HSE06 predicts that Mg3La3Cu3As5P (P31m) has a harmonic mean of the directional hole effective masses of 0.312 m_e and an energy of mixing ΔE_mix (reference states: MgLaCuP2 and MgLaCuAs2, both in space group P3m1) of 4.431 meV atom⁻¹. rev-vdW-DF2 gives an isolated sheet of 1T-SnSSe (layer count 3) a harmonic mean of the directional hole effective masses of 0.416 m_e.